With r2SCAN, we obtain for Ag₃F (Pmm2, No. 25) an average QTAIM atomic volume of Ag of 17.6 Å^3 and an average QTAIM atomic volume of F of 11.4 Å^3.